EAM (force field) run on Co₃Cu₄Pt (space group P3m1), biaxial ε∥ = +2.4%, (0001) plane finished: E_strain = 10.89 meV per atom, mean in-plane normal stress in the tension-positive convention = 5.785 GPa